Computed values

r²SCAN run on amorphous InGaZnO4 (cooled at 270 K/ps), O atom (bonded to 4 Zn at 1.87 to 1.94 Å), defect-free, quenched sample 5 (remark: such values missed their lab check; a learned potential made the glass) finished: NQCC C_Q for ¹⁷O = 0.67 MHz, asymmetry ηQ of the quadrupole coupling tensor = 0.66